DFT results

Experiment gives YAs (Fm-3m) a = 5.786 Å (NaCl type) and a density of 5.59 g/cm³ (298 K). With r²SCAN, we obtain for B1 YAs a lattice constant a of 5.825 Å, a density of 5.506 g/cm³, a mean distance to the nearest neighbour of 2.912 Å and a shortest distance between two atoms of 2.912 Å. With PBE+D3(BJ), we obtain for a neutral vacancy on the cadmium sublattice in wurtzite CdS (supercell of 36 atoms) (remark: doubtful: the moment doesn't fit the electron count, so bands are partly filled on this k-mesh) a net spin moment of the cell of 1.25 μB and a largest spin moment on one atom of 0.248 μB. Calculations on Na4SeSO8 (space group F222, orthorhombic) with MACE-MPA-0 (machine-learned potential) yield a bulk modulus of 38 GPa. With HSE, we obtain for the (10-10) SiGe5C6 surface (space group P31m, trigonal) (slab thickness = 9.5 Å) a theoretical smallest direct gap of 1.216 eV. When CsI (Pm-3m) is measured, the electron affinity is 0.1 eV. Calculations on the (001) CsI surface (space group Fm-3m, cubic) (slab thickness = 7.6 Å) with GGA-PBEsol yield an electron affinity of 1.47 eV. Calculations on a neutral zirconium-on-hafnium antisite in ordered Hf0.5Zr0.5O2 (space group I41/a, tetragonal) (24-atom supercell, elemental reference states) with vdW-DF-cx (remark: doubtful: it includes the strain energy of another functional's geometry) yield a formation energy of 0.28 eV. Calculations on a scandium substitutional in alpha-Ti (1 of 36 replaced) with r²SCAN yield a density of states within about 0.4 eV of the Fermi level of 1.121 states/eV per atom. Calculations on a (001) surface slab of MnS (thickness ≈ 12 Å, Cd substituted for the outermost Mn) with GGA-PBE yield a density of states within about 0.2 eV of the Fermi level of 0.440 states/eV per atom, a spin polarisation near the Fermi level of 12.69 % and a largest spin moment on one atom of 3.895 μB. Measurements on CdSe (wurtzite, P63mc) find an ionisation energy of 6.62 eV (photothreshold). With PBEsol+D3(BJ), we obtain for the (11-20) surface of wurtzite CdSe (space group P63mc) (4.3 Å film) an ionization energy of 5.93 eV. Calculations on a neutral chromium-on-silicon antisite in a sheet of CrSiTe3 (supercell of 30 atoms) with GGA-PBE yield a net spin moment of the cell of 20 μB and a largest spin moment on one atom of 3.146 μB. Calculations on the (11-20) ScV2N2Br surface (space group P-6m2, hexagonal) (slab thickness = 7.8 Å) with SevenNet-l3i5 (machine-learned potential) yield a surface energy of 0.31 J/m2. Calculations on ordered CsCl0.5Br0.5 (space group P4/mmm, tetragonal) with LDA yield a volume of 41.1 Å³/atom. With GGA-PBE, we obtain for the (010) ordered Sb2Se0.5Te2.5 surface (space group Cm, monoclinic) (slab thickness = 4.2 Å) an ionization energy of 5.01 eV. With GGA-PBE, we obtain for Pb substituting for Bi in Bi2Al4O9 (space group Pbam) (1 in 4) (remark: doubtful: it includes the strain energy of another functional's geometry) a substitution energy of 1.53 eV. Calculations on the (100) Hf2Zr2AuCu surface (space group C2/m, monoclinic) (slab thickness = 11.2 Å) with GGA-PBEsol yield a density of states within about 0.2 eV of the Fermi level of 1.429 states/eV per atom. With MACE-MPA-0 (machine-learned potential), we obtain for KNaTaNbO6 (space group Pmm2) a volume of 13.1 Å³/atom.